Simulation summary

formula & space group & case & theory & remark & result \\
\hline
monoclinic hafnium(IV) oxide & P2$_1$/c & $\mathrm{C_{O}}$–$\mathrm{F_{i}}$ complex & HSE06 & C_O–F_i(+3) can rearrange into a lower defect; C_O–F_i can rearrange into a lower defect & metastable transition level above valence band (+3/+2) 2.88 eV; metastable transition level below conduction band (+3/+2) 2.81 eV \\
hafnium zirconate & Pc & $\mathrm{Si_{Hf}}$–$\mathrm{Ta_{Hf}}$ complex, an ordered alloy & HSE06 & some electrons of Si_Hf–Ta_Hf(-4) may be the host's own; Si_Hf–Ta_Hf(-4) may not be converged & metastable transition level above valence band (-3/-4) 5.32 eV; metastable transition level below conduction band (-3/-4) 0.27 eV \\
zircon-type ZrSiO$_4$ & - & $\mathrm{P_{Si}}$–$\mathrm{v_{O}}$ complex & HSE06 & - & metastable transition level above valence band (-2/-3) 5.65 eV; metastable transition level below conduction band (-2/-3) 0.80 eV \\
wurtzite GaN & P63mc & O on N's site next to Sn on Ga's site & HSE06 & - & metastable transition level above valence band (+2/+1) 2.53 eV; metastable transition level below conduction band (+2/+1) 0.67 eV; metastable transition level above valence band (+1/0) 2.36 eV; metastable transition level below conduction band (+1/0) 0.83 eV \\